At the BEEF-vdW level, SrCaRhAgN (space group Pmmm) shows an electronic density of states near the Fermi level (within about 0.4 eV) of 0.405 states/eV per atom, a shear modulus (VRH average) of 33.39 GPa, a polycrystalline Young's modulus (Hill) of 85.00 GPa, a Poisson's ratio (Hill) of 0.273, a polycrystalline longitudinal elastic wave velocity v_l of 4.444 km/s and a transverse sound velocity v_t of the polycrystalline aggregate of 2.484 km/s.

At the MS-B86bl level, Na substituting for Nb in NbRh3 (space group Pm-3m) (25% Na) shows an electronic density of states near the Fermi level (within about 0.4 eV) of 0.798 states/eV per atom.

According to WC, Ta3Nb3W4Mo2 (space group I4/mmm) has an electronic density of states near the Fermi level (within about 0.4 eV) of 0.749 states/eV per atom.

At the PBEsol level, neutral interstitial krypton in uranium vanadium oxide UV2O6 (space group P-31m) (27-atom host supercell) (remark: doubtful) shows an electronic density of states near the Fermi level (within about 0.4 eV) of 0.744 states/eV per atom and a spin polarisation of the electronic states near the Fermi level of 77.40 %.

According to vdW-DF3-opt2, a neutral N vacancy in Hf4InGeN2 (space group P-6m2) (32-atom cell) has an electronic density of states near the Fermi level (within about 0.4 eV) of 0.455 states/eV per atom.

At the MGGAC level, the neutral lanthanum vacancy in Ca-La-Rh compound CaLaRh2 (space group P4/mmm) (32-atom host supercell) shows an electronic density of states near the Fermi level (within about 0.4 eV) of 0.490 states/eV per atom.

At the HSE06 level, a neutral W vacancy (next to 3 C and 3 N) in TiWCN (space group P3) (36-atom cell) (remark: doubtful: the cells may differ in a second way, such as a distortion that only some of them made, so their differences needn't come from the stated change) shows an electronic density of states near the Fermi level (within about 0.4 eV) of 0.292 states/eV per atom.

According to HSE06, the neutral strontium vacancy (site 1 of 2) in strontium palladium telluride SrPdTe (space group P-6m2) (36-atom host supercell) has an electronic density of states near the Fermi level (within about 0.4 eV) of 0.142 states/eV per atom.

According to r2SCAN, the neutral cobalt vacancy in cobalt aluminum germanide Co2AlGe2 (space group P-3m1) (30-atom host supercell) has an electronic density of states near the Fermi level (within about 0.4 eV) of 0.371 states/eV per atom.

At the HSE06 level, the hafnium gallium carbide Hf3GaC2 (space group P6_3/mmc) shows an electronic density of states near the Fermi level (within about 0.4 eV) of 0.188 states/eV per atom.

According to HSEsol, Mo3WReS9Te (space group Cm) has an electronic density of states near the Fermi level (within about 0.4 eV) of 0.230 states/eV per atom, a spin polarisation of the electronic states near the Fermi level of 13.65 % and a largest local magnetic moment (spin contribution) of 0.584 μB.

According to r2SCAN, the neutral tungsten vacancy (8-fold site) in Ta-W-Mo compound Ta3W2Mo (space group Pm) (36-atom host supercell) has an electronic density of states near the Fermi level (within about 0.4 eV) of 0.794 states/eV per atom.

According to r2SCAN, a neutral Pt interstitial in LaPt4Ge12 (space group Im-3) (34-atom cell) has an electronic density of states near the Fermi level (within about 0.4 eV) of 0.340 states/eV per atom.

According to LDA, Sr substituting for La in LaNi2Al3 (space group P6/mmm) (1 in 9) has an electronic density of states near the Fermi level (within about 0.4 eV) of 0.645 states/eV per atom.

According to HSE06, an antimony-for-aluminum substitution in B2 RuAl (space group Pm-3m) (6.25% Sb doping) has an electronic density of states near the Fermi level (within about 0.4 eV) of 0.543 states/eV per atom.

At the r2SCAN-L level, Nb3Rh (space group Pm-3n) shows an electronic density of states near the Fermi level (within about 0.4 eV) of 0.908 states/eV per atom.

At the HISS level, a neutral nickel-on-cobalt antisite defect in titanium cobalt nickel silicide Ti2CoNi2Si4 (space group P3m1) (36-atom host supercell) shows an electronic density of states near the Fermi level (within about 0.4 eV) of 0.171 states/eV per atom.

According to revTPSS, FeAl5 (space group P21/m) has an electronic density of states near the Fermi level (within about 0.4 eV) of 0.365 states/eV per atom.

According to BEEF-vdW, Nb substituting for V (14-fold site) in V8W (space group I4/mmm) (1 in 24) has an electronic density of states near the Fermi level (within about 0.4 eV) of 1.486 states/eV per atom.

At the WC level, a 2D sheet of ordered Sn0.5Ge0.5Se2 shows an electronic density of states near the Fermi level (within about 0.4 eV) of 0.237 states/eV per atom.

At the r2SCAN+rVV10 level, a tungsten-for-molybdenum substitution (site 1 of 3) in Mo3VS3Te5 (space group P1) (substituted fraction x = 1/6) shows an electronic density of states near the Fermi level (within about 0.4 eV) of 0.311 states/eV per atom.

At the OFR2 level, a germanium-for-cobalt substitution in C15 TiCo2 (substituted fraction x = 1/16) shows an electronic density of states near the Fermi level (within about 0.4 eV) of 1.361 states/eV per atom.

At the PBEsol level, ordered Hf0.5Zr2.5Cu5 (space group I4/mmm) shows an electronic density of states near the Fermi level (within about 0.4 eV) of 0.629 states/eV per atom and an energy of mixing ΔE_mix (reference states: Zr3Cu5 and Hf3Cu5, both in space group P4/mmm) of -1.725 meV per atom.

According to PBEsol, the calcium gold silicide CaAu6Si2 (space group P4/mmm) has an electronic density of states near the Fermi level (within about 0.4 eV) of 0.304 states/eV per atom.